DFT results

Compound	Space group	Case	Theory	Remark	Result
baddeleyite-type HfO₂	-	tin–indium defect pair (Sn_Hf–In_Hf), charge 0, spin 1/2, about C1 symmetry, nucleus: Hf with 7 O at 2.04 to 2.22 Å, 2.22 Å from the atom with the most spin	r2SCAN on HSE06 geometries	a lower, rearranged state exists	site spin magnetisation (Voronoi-cell integration) -0.012 electrons
monoclinic ZrO₂	P2₁/c	nickel-on-zirconium substitution (Ni_Zr), charge +1, spin 1/2, about C1 symmetry, nucleus: Zr with 7 O at 2.03 to 2.47 Å, 2.47 Å from the atom with the most spin	r2SCAN on HSE06 geometries	hardly checked against measurements for such a metal; a lower, rearranged state exists; the isotropic part lacks core polarization; in a test radical the isotropic part was over 25% off the all-electron value	⁹¹Zr anisotropic hyperfine coupling constant b (A∥ = a + 2b) 0.44 MHz